Within diffusion Monte Carlo on cohesion (with LDA's fixed nodes), Be₂Si₂As₃P in C2 is found to have an E_coh (DMC) of 3.87 eV per atom.
GaAg₃ in P6̄m2 was studied in DFT-r2SCAN, where its formation energy per atom equals 0.01 eV per atom.